Computed values

Crystal, Space group, Functional, Remark, Result
B5P2AsBiSb, "P1, No. 1", DFT-HSE06, -, hole mass (harmonic mean over directions) 0.345 m_e; shear modulus (Hill average) 123.7 GPa; Young's modulus (Hill average) 284.2 GPa; energy of mixing from B5P2AsSb2 and B5P2AsBi2 in the P1 structure 0.139 meV/atom; Poisson's ratio (Hill average) 0.148; longitudinal speed of sound in a polycrystal 7.092 km/s
La6BiSbO6, "Cm, No. 8", DFT-PBEsol, -, hole mass (harmonic mean over directions) 0.303 m_e; energy of mixing from La3BiO3 and La3SbO3 in the C2/m structure 0.410 meV/atom
Rb3K2CuAs2, "R-3m, No. 166", optB88-vdW, doubtful, hole mass (harmonic mean over directions) 1.310 m_e
FeBi2F8, C2/m, HISS, doubtful, hole mass (harmonic mean over directions) 5.026 m_e